DFT results

According to r²SCAN, Cd₃STe₂ in P3m1, no. 156 has an enthalpy of formation of -0.60 eV/atom.